First-principles data

Formula  System  Theory  Remark  Result
reaction ZrCl4(g) + 13/6 [AlI3]2(g) + 13/2 H2(g) → ZrAl3(s) + 4/3 AlCl3(g) + 13 HI(g)  -  optB88-vdW//rev-vdW-DF2  this method missed its lab check, putting depositions too far uphill  ΔE_rxn (electronic) 14.47 eV; reaction Gibbs energy at 200 °C with all gaseous species at partial pressures of 1 bar 10.73 eV; reaction Gibbs energy at 300 °C with all gaseous species at partial pressures of 1 bar 10.05 eV; reaction Gibbs energy at 400 °C with all gaseous species at partial pressures of 1 bar 9.38 eV
gaseous In(OEt)  name: ethoxoindium  G0W0@ωB97X-D3(BJ)//ωB97X-D3(BJ)  -  E_B of occupied level 1 (numbered from the HOMO, degenerate levels grouped) 8.8 eV